We ran vdW-DF on Al<sub>2</sub>NP (R3m, #160) (remark: doubtful: it includes the strain energy of another functional's geometry) and found that its formation enthalpy is -0.86 eV atom⁻¹.
We ran WC on the (11-20) surface of CsRbH2 (R-3m) (8.8 Å film) and found that its EA is 0.84 eV.
We ran PBE+D3(BJ) on β-GaS (P63/mmc) and found that its lattice parameter a is 3.593 Å, its lattice parameter c is 15.44 Å, its ρ<sub>calc</sub> is 3.917 g/cc, its ⟨d<sub>NN</sub>⟩ is 2.342 Å and its average spacing between adjacent layers is 7.722 Å. When it is measured, a = 3.587 Å (GaS type) and the density is 3.75 g/cm³ (hexagonal).
When ordered Ti<sub>0.5</sub>Zr<sub>0.5</sub>O<sub>2</sub> (I-4m2, #119) is calculated with PBE, the mean atomic volume is 13.1 Å³ per atom.
We ran MACE-MPA-0 (machine-learned potential) on MgZn<sub>2</sub>O<sub>3</sub>(11-20) (P3m1, #156) (8.2 Å film) and found that its E<sub>surf</sub> is 1.08 J/m².
When a thin (110)-oriented layer of lead selenide (about 9 Å thick, with Sn for the outermost Pb) is calculated with LDA, the calculated energy band gap is 0.75 eV.
We ran HSEsol on ordered Hf<sub>0.5</sub>Ti<sub>0.5</sub>O<sub>2</sub>(0 0 1) (P2/c, #13) (5.1 Å film) and found that its IP is 7.18 eV.
When ordered In<sub>0.75</sub>Ga<sub>0.25</sub>Sb(0 1 0) (Cm, #8) (6.9 Å film) is calculated with r2SCAN (remark: doubtful: it includes the strain energy of another functional's geometry), the E<sub>surf</sub> is 0.48 J/m².
We ran PBEsol on a neutral Zn vacancy in Ag3Zn (Pm-3m) (32-atom cell) and found that its DOS within ~0.4 eV of E<sub>F</sub> is 0.288 states/eV per atom.
When ordered CdI<sub>1.5</sub>Cl<sub>0.5</sub> (R-3m, #166) is calculated with r2SCAN+D3(BJ), the electron effective mass is 0.46 mₑ.
We ran PBEsol on a neutral Zn vacancy in ZnInAlO4 (R3m) (49-atom cell, from the pure elements) (remark: doubtful: it includes the strain energy of another functional's geometry) and found that its defect formation energy is 6.53 eV.
We ran PBEsol on the (0001) surface of hcp Co (P63/mmc) (15.8 Å film) and found that its net spin moment is 1.60 Bohr magnetons per atom.